First-principles data

1. Sn8In3Rh9K3 in P-6m2: r2SCAN+rVV10, for its lowest face surface energy 0.15 J/m², work function 2.23 eV
2. Ni2V5Si in Pmm2: r2SCAN mean energy of a set of vacancies 2.17 eV
3. Rh3ErSi2 in P63/mmc: r2SCAN (remark: 4f moments left out) magnetic moment 0.00 μB/atom
4. AlIn2RbCs2Se6 in I4/mcm: r2SCAN+rVV10 volume 30.9 Å³/atom
5. Fe4Ga2B in I4/mcm: r2SCAN volume 11.8 Å³/atom
6. LiCa3GaAs2S2 in P2/m: r2SCAN density 3.45 g/cm³, energy above competing phases -2 meV/atom, cohesive energy 4.09 eV/atom
7. SnInRh in F-43m: PBEsol calculated band gap 0.00 eV
8. Sc2Mg2O5 in Pbam, interstitial hydrogen: derived from HSE06, and from the study of a defect (r2SCAN, against HSE06's band edges, with one trapped carrier's self-interaction removed), and from the study of a defect (r2SCAN, against HSE06's band edges) formation energy of H⁺ at hydrogen's donor level 1.56 eV
9. trirutile ZnSb2O6: r2SCAN shear modulus 96 GPa, Young's modulus 248 GPa
10. RhAsSe in P21, neutral arsenic vacancy, under arsenic-rich conditions: r2SCAN+rVV10 formation energy 2.97 eV
11. perovskite HfSrS3 in Pnma: HSE06 calculated band gap 2.31 eV
12. ScIn(BO3)2 in R-3: HSE06 calculated least direct gap 6.29 eV
13. Y2IrSi in Amm2: r2SCAN bulk modulus 99 GPa
14. HfMgDy2O6 in P21/c: DD-RSH-CAM (remark: 4f levels left out) calculated excess of the least direct gap over the band gap by DD-RSH-CAM 0.25 eV
15. Al2GaSc3ZnO10 in P21/c: r2SCAN elongation of the equilibrium shape 1.13, flatness of the equilibrium shape 2.74, share of the equilibrium shape on its main form of face 61 %, mean surface energy of the equilibrium shape 0.71 J/m², formation energy of a 5 nm particle -3.086 eV per atom, sphericity of the equilibrium shape 0.72
16. HfAgBa2AsO3 in P4/nmm: HSE06 calculated least direct gap 0.41 eV, calculated band gap with spin-orbit coupling 0.29 eV
17. NbMo3O11 in R3m: r2SCAN shear modulus 23 GPa, Young's modulus 59 GPa
18. Ni2Fe3Mn3Zr4 in P-6m2: r2SCAN volume 15.4 Å³/atom
19. NaAl2O2N in P63/mmc: r2SCAN formation energy -2.33 eV/atom
20. LiTa4Os5 in C2/m, (010) surface: r2SCAN surface energy 2.86 J/m2
21. GdTiNbO6 in Pna21: HSE06 calculated band gap 4.67 eV
22. BaSr3Ti4O12 in Im-3m, (211) surface: r2SCAN+rVV10 (remark: may be polar) surface energy 2.52 J/m2
23. ZnTi5Sb3 in P63/mcm: r2SCAN+rVV10 magnetic moment 0.00 μB/atom
24. LiHf3Al2 in Fd-3m: r2SCAN magnetic moment 0.00 μB/atom